Calculated properties

MgZnSi2Sb3P (P1), uniaxially strained by -0.8% along [001] | HSE06 hybrid DFT | length of lattice vector a 6.005 Å | b-axis lattice constant 6.100 Å | lattice constant c 7.057 Å | density 4.295 g/cm³ | average nearest-neighbor distance 2.436 Å | d_min(Si–first shell) 2.272 Å
ordered Ga0.6Al0.4Bi (I-4m2) | r2SCAN meta-GGA | length of lattice vector a 4.505 Å | lattice constant c 31.70 Å | density 6.751 g/cm³ | average nearest-neighbor distance 2.753 Å
IrRhPt10 (I4/mmm), under an applied pressure of 4.5 GPa | r2SCAN meta-GGA | length of lattice vector a 3.897 Å | lattice constant c 23.45 Å | density 20.95 g/cm³ | average nearest-neighbor distance 2.732 Å | d_min(Rh–first shell) 2.708 Å | longest Rh–neighbour distance in the first coordination sphere 2.755 Å
Cu4AlGaS6 (Cm), -1.2% biaxial strain in the (001) plane | r2SCAN meta-GGA | length of lattice vector a 6.389 Å | b-axis lattice constant 11.03 Å | lattice constant c 6.510 Å | density 4.203 g/cm³ | average nearest-neighbor distance 2.249 Å | d_min(Al–first shell) 2.239 Å
calcium zinc oxysulfide (P63mc) | HSE06 hybrid DFT | length of lattice vector a 3.755 Å | lattice constant c 11.43 Å | density 3.652 g/cm³ | average nearest-neighbor distance 2.113 Å; vs experiment: a = 3.757 Å (hexagonal), density 3.66 g/cm³ (hexagonal, calculated from lattice parameters)
AgHSe (Aem2), (100) biaxial strain, ε = +1% | r2SCAN+D3(BJ) | length of lattice vector a 6.707 Å | b-axis lattice constant 6.010 Å | lattice constant c 6.018 Å | density 5.143 g/cm³ | average nearest-neighbor distance 1.817 Å | d_min(H–first shell) 1.471 Å
NaCl-type barium sulfide | r2SCAN meta-GGA | length of lattice vector a 6.422 Å | density 4.247 g/cm³ | average nearest-neighbor distance 3.211 Å | mean bond length at the S site for 6-fold coordination 3.211 Å; vs experiment: a = 6.39 Å (rock salt), density 4.25 g/cm³ (given as specific gravity)
Hf4PtPd (P4/mmm), -1.2% uniaxial strain along [001] | r2SCAN meta-GGA | length of lattice vector a 3.302 Å | lattice constant c 10.56 Å | density 14.64 g/cm³ | average nearest-neighbor distance 2.868 Å | d_min(Pd–first shell) 2.875 Å | longest Pd–neighbour distance in the first coordination sphere 2.875 Å